crystal, symmetry, case, functional, remark, result
the aqueous equilibrium C10H16N2O8 ⇌ C10H15N2O8⁻ + H⁺, -, "ligand, in any protonation state: ethylenediaminetetraacetate", PBE0-D3(BJ)/SMD//B3LYP-D4 with no outer waters and a literature proton hydration energy, the same calculation in ωB97M-V/SMD missed its lab check; the method's mean absolute error on like measurements is 3.8 log units, negative base-10 logarithm of the acid dissociation constant at 25 °C 4.4
clean (110) surface of InP, -, "N atom (in C2H6N; bonded to 2 C, and to In of the surface) of the adsorbed product of the step SiMe3(NMe2) → SiMe3* + NMe2*, coverage 0.68 per nm²", r2SCAN+rVV10, the product may have lower forms, shortest N–C bond 1.44 Å; max. N-C bond distance 1.45 Å; distance from adsorbate N to the bonded surface In atom 2.08 Å; height above the topmost non-hydrogen atom of the adsorbate-free surface 1.8 Å
bare TiN(100) versus amorphous Si3N4 with 4.3 NH2 and 4.3 NH per nm², -, "initial uptake of MoF6 after the inhibitor butanethiol (100 Pa; a layer with a one-molecule gap in each cell wherever it stays), precursor at 10 Pa", transition-state theory on rev-vdW-DF2//r2SCAN+rVV10 (no better than guessing on published processes), "this method missed its lab check on sticking probabilities; first steps on ideal surfaces, not a film's selectivity; one patch of a glass that a learned potential made; the limits are for a further step that takes 1 s or no time; the slab has a lower form; this approach missed its lab check on selectivity; uptake on TiN(100) is rough", "lower limit of lg(r_TiN(100)/r_Si3N4) at 550 °C 0.5; upper estimate of the log10 relative uptake rate, TiN (100) versus Si3N4, at 550 °C 3.1"
gas-phase reaction Cr(guan)3 → Cr(guan)2 + guan, -, "guan: N,N'-diisopropyl-2-dimethylamidoguanidinato", a collision-limit estimate on ωB97M(2)//PBE0-D3(BJ), not checked against measurements, log10 of the upper limit to the high-pressure-limit rate constant (s⁻¹) at 200 °C -7.3; log10 of the upper limit to the high-pressure-limit rate constant (s⁻¹) at 300 °C -2.1; log10 of the upper limit to the high-pressure-limit rate constant (s⁻¹) at 400 °C 1.5
pristine Mo(110), -, "reaction Mo(NtBu)2(NMe2)2 → Mo(NtBu)2(NMe2)* + NMe2* (Mo(NtBu)2(NMe2)2 = bis(tert-butylimido)bis(dimethylamido)molybdenum) at a full inhibitor layer of pyridine (bound by pyridine → C5H4N* + ½ H2; 4.6 per nm²), less one molecule per cell,, 1.54 nm² cell", r2SCAN+rVV10, "not checked against measurements; from a constrained structure, not a true saddle; the top may be a constrained point on the way into the layer", "ΔE‡ relative to the separated reactants 1.39 eV; change in transition-state energy on inhibition, inhibited minus uninhibited, most favourable site on each surface 6.04 eV"
beta-trisilicon tetranitride, "P6_3/m, no. 176", "B_Si–C_N pair, charge +2, C1 symmetry, local vibrational mode: the highest of 3, mainly a stretch of N-C", r2SCAN, -, fraction of the mode's kinetic energy localized on the defect's C atom 0.56; squared amplitude of the normalised mass-weighted eigenvector on one N atom at a distance of 1.34 Å from the defect C 0.42; angle of the mode eigenvector to the crystallographic c axis at the defect's carbon atom 1 degrees
pristine Cu(111), -, "reaction triazole → C2H2N3* + H* (by N-H scission; triazole = 1,2,4-triazole), 0.88 nm² cell, gas at 10 Pa", transition-state theory on rev-vdW-DF2//r2SCAN+rVV10, this method missed its lab check on sticking probabilities; assumes that the H is carried off, "log10 of the net rate per site in s⁻¹ at 150 °C, ignoring competing reactions -1.2; log10 of the net rate per site in s⁻¹ at 250 °C, ignoring competing reactions -0.8; log10 of the net rate per site in s⁻¹ at 350 °C, ignoring competing reactions -0.6; log10 of the net rate per site in s⁻¹ at 450 °C, ignoring competing reactions -0.3"
"fluorinated β-Ga2O3(010), with 11.6 F per nm²", -, "reaction Ga* + F* + Hhfac(g) → Ga(hfac)* + HF(g) at a top Ga atom (originally bonded to 3 F and 2 O), 1.37 nm² cell", HSE06-D3(BJ)//r2SCAN+rVV10, "not checked against measurements; a state may be metastable; the surface is metastable, as it has a lower form", reaction energy of the ligand's uptake -0.59 eV
monoclinic hafnium dioxide, "P2_1/c, no. 14", "Fe_i defect, charge +2, spin 2, about Ci symmetry", PBEsol on HSE06 geometries, -, summed spin population Σρ(Fe) 3.41 electrons; summed spin population Σρ(Hf) -0.02 electrons; summed spin population Σρ(O) 0.61 electrons
"amorphous multicomponent oxide with In, Ga and Zn cations in a mole ratio of 2:1:2", -, "O atom (bonded to 3 In and 1 Zn; to 2 In and 1 Zn without the defect; 2.61 Å from the defect) at interstitial H (charge -1; as H on metal; nearest metals In at 1.8 Å, Zn at 1.8 Å, In at 3.0 Å, Zn at 3.1 Å and Zn at 3.2 Å)", r2SCAN, "not checked against measurements; a learned potential made the glass; usually not the lowest form at this charge; without the cell's charged background, about 0.2 eV higher per unit of positive charge; with the core hole its sign may differ", O 1s BE shift (initial state only) vs. mean O BE of the defect-free film -0.57 eV; initial-state chemical shift of the O 1s XPS binding energy from the same atom's defect-free value -0.03 eV
"dried amorphous SiO2 surface with strained, exposed Si and a free OH density of 1.4 nm⁻²", -, "surface Si atom (bonded to 3 O, and to O of the adsorbate; 1.5 Å below the adsorbate-free surface's top heavy atom) beside reacted Si(OEt)4 (split into C6H15O3Si (on O) and C2H5O (on Si)), coverage 0.69 per nm²", HSE06 ΔSCF on r2SCAN+rVV10 geometries, "its lab check passed, but had no case like this; one small patch, and a learned potential made the glass; the surface is metastable, as it has a lower form; other products may be lower", "EB(Si 2p3/2) (adsorbate-free surface E_vac = 0, calibrated to one experimental line) 109.10 eV; ΔEB(Si 2p3/2) relative to the substrate line 0.24 eV"
gas-phase dissociation GaMe2(NiPr2) → GaMe(NiPr2) + CH3, -, -, r2SCAN-D4//ωB97X-D3(BJ), not checked against measurements, ΔE_diss(0 K) 3.01 eV
the reaction RhCp(CO)2(g) + 17/6 H2(g) → Rh(s) + 2/3 CpH(g) + 2 CO(g) + 5/3 CH4(g), -, -, ωB97M(2) with measured sublimation enthalpies, the same calculation in ωB97M-V missed its lab check, reaction enthalpy ΔH at T = 298 K -0.81 eV
c-indium sesquioxide, -, "V_In–H_i pair, charge -2, on the In site with 6 O at 2.13 to 2.23 Å, atom: O with 3 In at 2.05 to 2.12 Å, 2.4 Å from the defect", r2SCAN ΔSCF, such values missed their lab check, O 1s XPS chemical shift relative to the defect-free host -1.46 eV; initial-state O 1s binding-energy shift with respect to the pristine crystal -1.56 eV; final-state contribution to the O 1s core-level shift relative to the perfect crystal 0.10 eV
P63mc 4H-SiC with 2.78% Ga occupancy of the Si sublattice (1.3×10²¹ cm⁻³), -, "periodic array of neutral dopants, site beside 4 C (hexagonal), at the undoped r2SCAN lattice, site symmetry 3m, no spin-orbit coupling", LAK on r2SCAN geometries, "not checked against measurements; another form is close in energy, and other methods may prefer it", valence band edge shift due to doping (lowest split component) -0.355 eV; weight of the lowest split VBM level in the spectral function 20 %; doping-induced shift of the second-lowest sublevel of the split valence band edge 0.172 eV; weight of the second-lowest split VBM level in the spectral function 78 %
single Ru adatom atop a coherently strained Ni monolayer on Ru(0001), -, -, PBEsol, "the same calculation in r2SCAN+rVV10 missed its lab check on metal adatoms; the added element's arrangement is assumed; one such structure, met by chance", adsorption energy vs. the gas-phase atom in the incorporated or restructured geometry -6.421 eV
N on O's site in amorphous In-Ga-Zn oxide (In:Ga:Zn = 1:4:1), -, "at an O site originally bonded to Ga at 1.83 Å, Ga at 1.87 Å, Ga at 1.97 Å", HSE06, "a learned potential made the glass; not checked against measurements, and a related check on crystals missed; a single hole may be bound too weakly; one site in one model", effective electron–electron correlation energy U -0.06 eV
parallel-stacked bilayer WSi2N4 (AbBcBbA BcCaCcB), -, "sites lettered from the bottom, anions in capitals", optB86b-vdW, not checked against measurements, electrostatic potential difference (vacuum above minus vacuum below) 141.0 mV; rigid-layer shear mode frequency 15.0 1/cm; interlayer breathing mode of rigid layers 27.5 1/cm; difference in mean electrostatic potential at the atomic sites (upper layer minus lower) 137.4 mV
clean (2 × 1) Si(001) surface, -, "band of the Si-H stretch of SiH bonded to three Si (one mode per cell) at the reacting site after the step BH3(g) → BH2* + H* (at the two atoms of one dimer (bare Si and bare Si)), 2.4 nm² cell", rev-vdW-DF2, not checked against measurements; the product may have lower forms, "integrated IR absorption intensity per cell, polarised along the surface normal 6.1 km/mol"
copper–barium neutral-atom pair in isolation, -, "lowest electronic state found, relative to the separate atoms", scalar-relativistic r2SCAN, not checked against measurements, V(r = 0.7 Å) 736.8 eV; V(r = 0.8 Å) 438.2 eV; V(r = 0.9 Å) 261.1 eV; V(r = 1 Å) 158.5 eV; V(r = 1.1 Å) 98.65 eV; V(r = 1.2 Å) 62.67 eV
Si_Sn in free-standing monolayer 1T-SnS2, -, -, rev-vdW-DF2, a further charge may be stable, favoured charge state q for EF in the middle of the gap 0.00 e
gas-phase reaction e + SiHFBrI → SiHFI + Br⁺ + 2e, -, -, r2SCAN-D4//ωB97X-D3(BJ), not checked against measurements, minimum energy thermochemically required for the reaction at 0 K 15.73 eV
hexagonal tantalum mononitride (TaN), "P-6m2, no. 187", "freestanding 0.72-nm-thick (0001)-oriented thin film, 5 atomic layers, both faces Ta-terminated, with 6.7 Cl atoms/nm² adsorbed in an ordered layer on the top face, 300 K, current along [11-20]", RPBE on rescaled r2SCAN geometries, not checked against measurements; a slightly lower magnetic state may exist; the adsorbed atoms are so close that they probably repel and overlap, G_ball/W 4.59 G₀/nm; conductance per unit cross-section in the ballistic limit 0.488 ×10¹⁵ S/m²; ballistic conductance per area normalized to the bulk value 11.8; σ/σ_bulk in the constant relaxation time approximation with τ = τ_bulk 9.66
cubic boron monophosphide (BP), "F-43m, no. 216", "three-layer twin on (111), both faces together", PBEsol on r2SCAN geometries, -, change in electron potential energy across the fault in the direction of the cation face -0.096 eV